[r2SCAN] TiPt3Zn2 in P4/mmm, #123: density of states within about 0.2 eV of the Fermi level = 0.573 states/eV per atom
[vdW-DF-cx] CuZnO2 in P3m1, #156, +1% axial strain in the [1-100] direction: density of states within about 0.2 eV of the Fermi level = 0.712 states/eV per atom, mean Fermi velocity = 2.090 10⁵ m/s, energy relative to the unstrained cell = 0.373 meV/atom, uniaxial stress, positive in tension = 0.670 GPa
[TPSS] BaSn in Cmcm, #63 (remark: doubtful): density of states within about 0.2 eV of the Fermi level = 0.460 states/eV per atom
[LDA] AuCu7 in Fm-3m, #225: density of states within about 0.2 eV of the Fermi level = 0.294 states/eV per atom
[r2SCAN] TiNi2Si3 in R3m, #160, pressure: 3 GPa: density of states within about 0.2 eV of the Fermi level = 0.217 states/eV per atom
[LDA] Mo3C2 in P4/mbm, #127, keeping the Mo3B2 lattice: density of states within about 0.2 eV of the Fermi level = 0.785 states/eV per atom
[r2SCAN] KBiSe2 in P4/mbm, #127: density of states within about 0.2 eV of the Fermi level = 0.507 states/eV per atom, elastic constant C11 = 42.61 GPa, elastic constant C12 = 2.24 GPa, elastic constant C13 = 1.26 GPa, elastic constant C33 = 81.66 GPa, elastic constant C44 = -7.35 GPa
[BLYP] Ti2NbSn in Cmcm, #63: density of states within about 0.2 eV of the Fermi level = 0.957 states/eV per atom
[r2SCAN] PrRhSi in P4/nmm, #129, keeping the PrCoSi lattice: density of states within about 0.2 eV of the Fermi level = 0.886 states/eV per atom, spin polarisation near the Fermi level = 62.28 %, largest spin moment on one atom = 2.062 μB
[r2SCAN] WRu2Pt in Amm2, #38, biaxially strained by -3% in the (001) plane, cell otherwise fixed: density of states within about 0.2 eV of the Fermi level = 0.675 states/eV per atom, energy relative to the unstrained cell = 63.81 meV/atom, mean in-plane stress, positive in tension = -25.12 GPa
[HSE12s] MnFe in Cmmm, #65, -1.2% isotropic strain within the (010) plane (remark: doubtful: the run may have ended in a false, metastable or unconverged electronic or spin state): density of states within about 0.2 eV of the Fermi level = 0.326 states/eV per atom, spin polarisation near the Fermi level = -41.52 %, largest spin moment on one atom = 3.653 μB
[PBEsol] IrAl8 in I4/mmm, #139, -0.75% isotropic strain within the (110) plane: density of states within about 0.2 eV of the Fermi level = 0.442 states/eV per atom, energy relative to the unstrained cell = 0.954 meV/atom, mean in-plane stress, positive in tension = -1.535 GPa
[rSCAN] CrH3 in Pm-3m, #221: density of states within about 0.2 eV of the Fermi level = 0.170 states/eV per atom, mean Fermi velocity = 4.988 10⁵ m/s, spin polarisation near the Fermi level = -40.34 %, largest spin moment on one atom = 2.611 μB
[HSE06] Ti3HfCN3 in P4/mmm: density of states within about 0.2 eV of the Fermi level = 0.294 states/eV per atom
[PBEsol] Pd6AgAl2 in Fmmm, #69: density of states within about 0.2 eV of the Fermi level = 0.354 states/eV per atom, shear modulus (Hill average) = 51.21 GPa, Young's modulus (Hill average) = 140.1 GPa, Poisson's ratio (Hill average) = 0.368, longitudinal speed of sound in a polycrystal = 4.908 km/s, transverse speed of sound in a polycrystal = 2.243 km/s
[HSE06] Au5GaP in P4/mmm: density of states within about 0.2 eV of the Fermi level = 0.283 states/eV per atom
[r2SCAN] fcc Au, -1.2% axial strain in the [110] direction: density of states within about 0.2 eV of the Fermi level = 0.271 states/eV per atom, mean Fermi velocity = 14.24 10⁵ m/s
[HSE06] TiAl7 in Fm-3m, #225, biaxially strained by +2% in the (001) plane, cell otherwise fixed: density of states within about 0.2 eV of the Fermi level = 0.564 states/eV per atom, energy relative to the unstrained cell = 7.498 meV/atom, mean in-plane stress, positive in tension = 3.744 GPa
[rev-vdW-DF2] Ti2MoTe6 in P-6m2, #187, keeping the W2MoTe6 lattice: density of states within about 0.2 eV of the Fermi level = 0.527 states/eV per atom
[rSCAN] Hf2Rh in I4/mmm, #139: density of states within about 0.2 eV of the Fermi level = 0.683 states/eV per atom, mean Fermi velocity = 3.911 10⁵ m/s
[MS-B86bl] VTaMoIr in F-43m: density of states within about 0.2 eV of the Fermi level = 0.867 states/eV per atom, mean Fermi velocity = 3.236 10⁵ m/s
[HSE06] Hf3Fe in Pm-3n, #223 (remark: not the ground state): density of states within about 0.2 eV of the Fermi level = 0.732 states/eV per atom, spin polarisation near the Fermi level = -4.16 %, largest spin moment on one atom = 3.228 μB
[LDA (VWN)] Mg2Au2Ga in Immm, #71: density of states within about 0.2 eV of the Fermi level = 0.286 states/eV per atom
[LDA] Nb6MoPd in Cmmm, #65, pressure: 6 GPa: density of states within about 0.2 eV of the Fermi level = 0.796 states/eV per atom
[PBEsol] AgInSn in P4mm, #99, pressure: 4 GPa: density of states within about 0.2 eV of the Fermi level = 0.423 states/eV per atom
[r2SCAN] Ag2SrO2 in P-3m1, on the lattice of Na2SrO2: density of states within about 0.2 eV of the Fermi level = 0.270 states/eV per atom, shear modulus (Hill average) = 36.58 GPa, Young's modulus (Hill average) = 99.89 GPa, elastic constant C11 = 169.8 GPa, elastic constant C12 = 91.07 GPa, elastic constant C13 = 112.8 GPa
[LAK] LiIr2CuO6 in R3, on the lattice of LiIr2AgO6: density of states within about 0.2 eV of the Fermi level = 0.672 states/eV per atom
[MS-B86bl] CrCo2Ge in P4/mmm: density of states within about 0.2 eV of the Fermi level = 0.347 states/eV per atom, mean Fermi velocity = 3.263 10⁵ m/s, spin polarisation near the Fermi level = 94.10 %, largest spin moment on one atom = 2.175 μB
[optB88-vdW] Zr2TaSb in P4/mmm: density of states within about 0.2 eV of the Fermi level = 0.593 states/eV per atom, mean Fermi velocity = 4.077 10⁵ m/s
[PBEsol] Mo4IrRhCu2 in P4/mmm: density of states within about 0.2 eV of the Fermi level = 1.131 states/eV per atom, shear modulus (Hill average) = 77.34 GPa, Young's modulus (Hill average) = 211.6 GPa, elastic constant C11 = 308.9 GPa, elastic constant C12 = 285.6 GPa, elastic constant C13 = 205.5 GPa
[r2SCAN] InGa2 in I4/mmm, #139 (remark: doubtful): density of states within about 0.2 eV of the Fermi level = 0.356 states/eV per atom, mean Fermi velocity = 12.77 10⁵ m/s
[MS0] ordered Sn0.5Ge1.5C3 in Imm2, #44: density of states within about 0.2 eV of the Fermi level = 0.128 states/eV per atom